With HSE06, we obtain for Li on Mg's site in Mg2GeO4 (Fd-3m) (remark: further charges may be stable) a (−/0) charge transition level above the VBM of 0.91 eV and a (−/0) charge transition level below the CBM of 4.31 eV.

With HSE06, we obtain for the (010) surface of CrAsO4 (Pnma) (ending in half a plane of Cr over O, from the bulk band edges) a VBM depth below vacuum of 7.10 eV.

Calculations on the Cd_Te defect in cadmium(II) telluride (CdTe) (under the most favorable growth conditions for the defect) with r2SCAN+rVV10 with HSE06 band edges (remark: further charges may be stable) yield a defect formation energy ΔHD,q (q = +2, EF = EV) of 0.39 eV, a defect formation energy ΔHD,q (q = +1, EF = EV) of 1.27 eV, a defect formation energy ΔHD,q (q = 0, EF = EV) of 2.12 eV, a defect formation energy ΔHD,q (q = -1, EF = EV) of 3.74 eV and a defect formation energy ΔHD,q (q = -2, EF = EV) of 5.60 eV.

With r2SCAN with HSE06 band edges, we obtain for the V_Ge defect in clinoenstatite-type magnesium metagermanate (remark: further charges may be stable) a (3−/−) charge transition level above the VBM of 3.16 eV, a (3−/−) charge transition level below the CBM of 1.43 eV, a (4−/3−) charge transition level above the VBM of 3.78 eV and a (4−/3−) charge transition level below the CBM of 0.81 eV.

Calculations on the Hf_i defect in orthorhombic-I hafnium(IV) oxide (Pbca) with r2SCAN with HSE06 band edges (remark: further charges may be stable) yield a ZPL position for hole capture by a center of charge +3 of 3.64 eV, a relaxation energy for hole capture in charge state +3 of 0.72 eV, a ⟨ħω⟩ (h⁺ capture, initial q = +3) of 70 meV, a classical barrier ΔEb for non-radiative hole capture in the +3 charge state of 2.94 eV, an emission peak energy for radiative hole capture in charge state +3 of 2.91 eV and a full width at half maximum of the emission band at 300 K for hole capture at charge +3 of 0.57 eV.

Calculations on GaSeF (Pnnm) with r2SCAN+rVV10 yield an energy cost of exfoliation per unit area (ΔE_exf) of 23.7 meV Å⁻², an exfoliation energy of 77 meV/atom, a monolayer IP of 7.82 eV, a monolayer EA of 4.20 eV and a geometric thickness of one layer (without vdW radii) of 4.10 Å.

With r²SCAN, we obtain for a Ca_Zr-Sc_Zr pair in monoclinic zirconium(IV) oxide (P2_1/c) a pairing energy (positive = bound) for (Ca_Zr–Sc_Zr)^3- formed from Ca_Zr^2- + Sc_Zr^- of -0.29 eV.

With r²SCAN, we obtain for Ga on Al's site next to Zn on Al's site in alpha-Al2O3 (R-3c) a pairing energy (positive = bound) for (Ga_Al–Zn_Al)^+ formed from Ga_Al^0 + Zn_Al^+ of 0.02 eV, a pairing energy (positive = bound) for (Ga_Al–Zn_Al)^0 formed from Ga_Al^0 + Zn_Al^0 of 0.01 eV and a pairing energy (positive = bound) for (Ga_Al–Zn_Al)^- formed from Ga_Al^0 + Zn_Al^- of 0.00 eV.